[r2SCAN+U] orthorhombic K2Co3O5 (Pmmn): calculated minimum direct energy gap = 0.92 eV
[DFT-HSE06] LiLa5S8 (I-4): calculated minimum direct energy gap = 2.77 eV
[DFT-HSE06] tetragonal BeAl2Se4 (I-4): calculated minimum direct energy gap = 3.28 eV
[DFT-HSE06] trigonal YCuTe2 (P3m1): calculated minimum direct energy gap = 2.12 eV